Calculated properties

1. AlCuGeSe₄ [#82]: r2SCAN+rVV10 net magnetization 0.0 μB per atom
2. MgAuGa [P-62m]: r²SCAN density 9.11 g/cm3, energy above the lowest-energy combination of other phases -34 meV per atom, atomization energy per atom 3.11 eV atom⁻¹, DOS at the Fermi level 0.27 per eV per atom
3. HfVSi [P4/nmm]: PBEsol+DMFT at 600 K with a fixed double counting magnetic-ion character at the poorer band edge in DMFT, set to 0 if gapless or if a wide band determines the gap 0.00 %
4. Sr₃As₄ [#43]: HSE calculated energy gap 1.2 eV